Formula  Symmetry  Case  Functional  Remark  out-of-plane strain normal to (0001) [%]
YNi4B  P6/mmm, No. 191  +1% biaxial strain in the (0001) plane  DFT (r2SCAN)  -  -0.648
Ni2Ge  P-62m  +1% biaxial strain in the (0001) plane  DFT (r2SCAN)  -  -1.557
CdZn2BiSb  P-3m1  -1% biaxial strain in the (0001) plane  DFT (r2SCAN)  -  0.834
ordered In0.125Ga0.875Te0.375Se0.625  P3m1, No. 156  +3% biaxial strain in the (0001) plane  HSE06+D3  -  -1.742
cesium manganese bromide  P6_3/mmc, No. 194  -1% biaxial strain in the (0001) plane  DFT-PBEsol  not the ground state  0.312
hexagonal beryllium nitride  -  +1.5% biaxial strain in the (0001) plane  hybrid DFT (HSE06)  -  -0.511
BaZrPd2Sb2  P-3m1  +3% biaxial strain in the (0001) plane  DFT (r2SCAN)  -  -2.607
CoNi3  P-6m2, No. 187  +1% biaxial strain in the (0001) plane  DFT (r2SCAN)  -  -0.612
Ga4In3P5As2  R3m, No. 160  +1.5% biaxial strain in the (0001) plane  DFT (r2SCAN)  -  -0.727
Hg2ZnSb2  P3m1, No. 156  -0.5% biaxial strain in the (0001) plane  DFT (r2SCAN)  -  0.476
Zr3SSe3Te2  P3m1  -2.4% biaxial strain in the (0001) plane  r2SCAN+D3(BJ)  -  1.128
Ta2Nb2SiC2  R3m  -1.2% biaxial strain in the (0001) plane  DFT (r2SCAN)  -  1.279
α-nickel(II) sulfide  -  -2.25% biaxial strain in the (0001) plane  DFT (r2SCAN)  -  2.342
In3AlP3As  P3m1  -1.5% biaxial strain in the (0001) plane  hybrid DFT (HSE06)  -  0.794
Ru2IrO6  P-3m1, No. 164  +1.6% biaxial strain in the (0001) plane  DFT (r2SCAN)  -  -1.316
In2CO  R-3m  +0.8% biaxial strain in the (0001) plane  DFT (r2SCAN)  -  -0.505
SiSn  P63mc  +1% biaxial strain in the (0001) plane  DFT (r2SCAN)  -  -0.328
UCuSn  P6_3/mmc, No. 194  +2% biaxial strain in the (0001) plane  DFT-PBEsol  -  -1.778
UCo3  R-3m, No. 166  +3% biaxial strain in the (0001) plane  DFT-PBEsol  -  -2.204
HfTi3CrC5  R3m  -0.75% biaxial strain in the (0001) plane  DFT (r2SCAN)  -  0.475
PtNi2Ge4  R-3m, No. 166  -1.2% biaxial strain in the (0001) plane  DFT (r2SCAN)  -  0.716
GeSi2  P-3m1, No. 164  -2.4% biaxial strain in the (0001) plane  hybrid DFT (HSE06)  -  0.805
ordered Mg0.25Cd0.25Hg0.5Se  P3m1, No. 156  -3% biaxial strain in the (0001) plane  DFT (r2SCAN)  -  2.730
TiBi2FeO6  R-3  +3% biaxial strain in the (0001) plane  DFT (r2SCAN)  -  -1.407
barium nickelate  P6_3mc, No. 186  +2.25% biaxial strain in the (0001) plane  DFT-PBEsol  -  -0.434
ZrNb3Se8  R-3m, No. 166  -2.4% biaxial strain in the (0001) plane  r2SCAN+rVV10  -  1.118
NaBiTi2O6  R3  +2.4% biaxial strain in the (0001) plane  DFT (r2SCAN)  -  -1.218
BaIrPtO6  P312  -0.5% biaxial strain in the (0001) plane  hybrid DFT (HSE06)  -  0.558
Mg3La3Pt2Pd  P-62m  -0.5% biaxial strain in the (0001) plane  DFT (r2SCAN)  -  0.574
CsCrTe2  R3m, No. 160  -1% biaxial strain in the (0001) plane  DFT-PBEsol  -  0.637
hexagonal Al4SiC4  -  -1% biaxial strain in the (0001) plane  hybrid DFT (HSE06)  -  0.276
BaMg2P2O8  P-3, No. 147  -1% biaxial strain in the (0001) plane  hybrid DFT (HSE06)  -  1.057